First-principles data

crystal  symmetry  system  theory  remark  result
V₃GeN  Cmcm  -  r2SCAN  -  density 6.78 g/cm³; energy above competing phases 15 meV/atom; cohesive energy 5.34 eV/atom; states at Fermi level 0.73 per eV per atom
LiTaO₂  P6₃/mmc  -  G0W0 with the Bethe-Salpeter equation (from r²SCAN)  -  calculated optical gap by G0W0 and the Bethe-Salpeter equation 2.65 eV; energy of the lowest direct exciton by G0W0 and the Bethe-Salpeter equation 2.65 eV; calculated binding energy of the exciton that the optical gap counts 0.19 eV
chalcopyrite CdSnSb₂  -  (110) surface  r²SCAN+rVV10  -  surface energy 0.6 J/m2
ScCr(BO₃)₂  R3̄  (101̄4) surface  r2SCAN  -  surface energy 1.1 J/m2
MnFe₂B₄  Immm  spin-unpolarized  r²SCAN+rVV10  -  volume 7 Å³/atom
ordered Cd₀.₅Zn₀.₅SiAs₂  I4̄  -  r²SCAN+rVV10  -  formation energy -0.2 eV/atom
AlB  R3m  -  r2SCAN  -  bulk modulus 138 GPa
SrH₄P₂O₆  P1̄  (001) surface  r²SCAN+rVV10  -  ionization potential 6.5 eV
AlTaO₄  C2/m  -  G0W0 with the Bethe-Salpeter equation (from r²SCAN)  estimated for the indirect exciton, with the direct one at 5.71 eV  calculated optical gap by G0W0 and the Bethe-Salpeter equation 5.40 eV
Sc₅ZrCu₄  P4mm  -  r2SCAN  the magnetic order is undecided  largest atomic moment 0.25 μB; magnetisation 0.05 T; size of the spin polarisation at Fermi level 5 %; lead of parallel spins over the best other order 0.0 meV per magnetic atom
CaNi₂GeSb  I4mm  -  r²SCAN+DMFT at 600 K with a fixed double counting, paramagnetic  -  paramagnet's gap by DMFT 0.0 eV; mass enhancement by DMFT 1.24; electronic heat capacity coefficient γ by DMFT, per formula unit 8.2 mJ/(mol K²); largest instantaneous local moment along one axis by DMFT 0.95 μB; paramagnet's largest lasting local moment along one axis by DMFT 0.07 μB
V4O5(PO4)2  P1  -  r²SCAN+U  -  magnetic moment 0.2 μB/atom